First-principles data

formula	space group	system	theory	remark	result
NaKRbSb	P-3m1, no. 164	point defect As_Sb, 1 in 8	DD-r2SCANH	-	computed largest E_g near the Fermi energy 1.350 eV; computed energy of the lowest unoccupied state relative to the highest occupied state 1.350 eV
Mn4NbZr	P-3m1, no. 164	-	r2SCAN	doubtful: the cells may be in different spin or electronic states, so their differences needn't come from the stated change	formation energy from the elements -0.08 eV per atom
Nb7Mo	I4/mmm	(100) surface, 4.6 Å film	PBEsol	-	DOS within ~0.2 eV of E_F 1.335 states/eV per atom
Y4SiSb2	I-42d	As substituting for Sb, 1 in 8	r2SCAN+rVV10	-	DOS within ~0.4 eV of E_F 0.760 states/eV per atom
GaZnMn2	Fm-3m, no. 225	(110) facet, 6.2 Å film	PBEsol+DMFT	-	highest long-lived on-site d-electron moment in the paramagnetic (PM) phase 3.639 μ_B; largest instantaneous d-shell magnetic moment 3.746 μ_B
Fe5Co	P-3m1	(11-20) surface, 7.9 Å film	HSE06	-	DOS within ~0.2 eV of E_F 0.377 states/eV per atom; spin polarization near the Fermi level -49.92 %; maximum local spin moment 3.149 μ_B
VW3S7Te	P3m1, no. 156	point defect Te_S (q = 0) (site 2 of 7), 36-atom cell	r2SCAN+D3(BJ)-ATM	-	DOS within ~0.4 eV of E_F 0.117 states/eV per atom; spin polarization near the Fermi level -51.40 %; net spin magnetisation per cell 2.996 μ_B; maximum local spin moment 0.902 μ_B
Cu2C3S3	P-1	B substituting for C (site 3 of 3), 1 in 12	PBEsol	-	ΔE_sub -0.14 eV
Zr2Ti2Se7Te	Pm, no. 6	-	r2SCAN	doubtful: it includes the strain energy of another functional's geometry	formation energy from the elements -1.36 eV per atom
SnNa4Se4	P-421c, no. 114	(001) facet, 7.3 Å film	r2SCAN	-	ionisation energy 5.93 eV
Ga2Pd3Ba	P6/mmm, no. 191	point defect Au_Pd, 1 in 18	PBEsol	-	DOS within ~0.4 eV of E_F 0.362 states/eV per atom
Pd5ScAs	P4/mmm, no. 123	point defect Ga_As, 1 in 4	r2SCAN+rVV10+SOC	-	DOS within ~0.4 eV of E_F 0.190 states/eV per atom
sudovikovite (PtSe2)	-	point defect Sb_Pt, 1 in 9	rev-vdW-DF2	-	DOS within ~0.4 eV of E_F 0.312 states/eV per atom
PdRhTi4	P4/mmm, no. 123	point defect v_Ti (q = 0) (next to 1 Pd, 4 Rh and 9 Ti), 54-atom cell	PBEsol	-	DOS within ~0.4 eV of E_F 0.819 states/eV per atom
MgGdIn	P-62m	neutral Ar interstitial, 27-atom cell	PBEsol	doubtful: the average over energy may be far from the value at the Fermi level itself, and can even change the other way	DOS within ~0.4 eV of E_F 1.375 states/eV per atom; spin polarization near the Fermi level -63.20 %
Zn3NbTi2	P4/mmm, no. 123	(110) facet, 6.0 Å film	r2SCAN+D3(BJ)	-	surface energy per unit area 2.38 J m⁻²